Simulation summary

Al₂MoO₆ (P3̄1m) by vdW-DF-C09 → electron effective mass 1.66 mₑ
Ba2CaMoO6 (Fm-3m), +3% biaxial strain in the (001) plane, other dimensions held by SCAN → electron effective mass 0.96 mₑ
Sn₄S₃Se (Imm2) by rev-vdW-DF2 (remark: doubtful: the gap is so narrow that the bands may be inverted) → electron effective mass 0.20 mₑ
Pb₂ZrTiO₆ (I4mm), biaxially strained by -2.4% in the (001) plane, cell otherwise fixed by DFT (LDA) (remark: doubtful) → electron effective mass 0.73 mₑ
NaBiF4 (R-3m) by DFT-PBE (remark: doubtful) → electron effective mass 1.31 mₑ
Sn₃GeO₈ (Cmmm), +2% axial strain in the [010] direction by DFT-PBEsol → electron effective mass 0.18 mₑ
TiSiO₄ (Cmmm) by PBE+U → electron effective mass 0.87 mₑ
ScLuY2O6 (I-42m) by DFT-PBE → electron effective mass 0.42 mₑ
SnGeO₂ (Cmc2₁), 1 GPa by rev-vdW-DF2 → electron effective mass 0.39 mₑ
SnSi5C6 (Cm), -0.75% uniaxial strain along [001] by DFT-PBE → electron effective mass 0.41 mₑ
YGaP₂ (P3m1) by DFT-PBEsol → electron effective mass 0.11 mₑ
Ga₂NBr (P6̄m2) by rVV10 → electron effective mass 0.82 mₑ